First-principles data

| Formula | Symmetry | System | Functional | Remark | Result |
|---|---|---|---|---|---|
| Pb₄SnSe₅ | No. 12 | neutral V_Pb center (site 2 of 2), 30-atom supercell, referenced to the pure elements | PET-MAD-S 1.6 (machine-learned potential) | - | defect formation energy 1.31 eV |
| SnGe₂O₆ | No. 15 | - | PBE+D3(BJ) | doubtful: it includes the strain energy of another functional's geometry | enthalpy of formation -1.48 eV atom⁻¹ |
| CaH₂O₂ | - | atomically thin sheet | HSE06@PBE | - | E_vac − E_CBM 0.99 eV |
| ZrHfGeSiO₈ | No. 47 | - | PBE | - | electron effective mass m* 0.32 mₑ |
| TaNb3AsP3 | Pmm2 | neutral Nb vacancy (next to 4 As and 2 P), 32-atom cell | r²SCAN | - | average outward breathing displacement of the defect's nearest neighbours -0.049 Å; largest host-atom relaxation distance 0.065 Å |
| Be₃Mn (111) surface | No. 221 | 7.4 Å thick layer | MACE-MPA-0 (machine-learned potential) | - | γ_surf 2.22 J/m2 |
| Zn₃CdTe₃Se | No. 160 | - | PET-OMAD-S (machine-learned potential) | - | bulk elastic modulus 49 GPa |
| Sr₂SnTiO₆ | No. 123 | - | PBE | doubtful: it includes the strain energy of another functional's geometry | enthalpy of formation -2.63 eV atom⁻¹ |
| Ti₂HfCN₂ (110) surface | No. 139 | 8.8 Å thick layer | PBEsol | - | γ_surf 1.41 J/m2 |
| diamond-cubic Ge (001) surface | - | 12.8 Å thick hydrogen-passivated film | r²SCAN+D3(BJ) | - | VBM depth below vacuum 4.72 eV |
| TiPdSi₂ (100) surface | No. 31 | 5.9 Å thick layer | r²SCAN | doubtful: it includes the strain energy of another functional's geometry | γ_surf 1.22 J/m2 |
| YNbSi₄ | No. 38 | neutral Si_Nb center, 30-atom supercell | PBE | - | average outward breathing displacement of the defect's nearest neighbours -0.020 Å; largest host-atom relaxation distance 0.218 Å |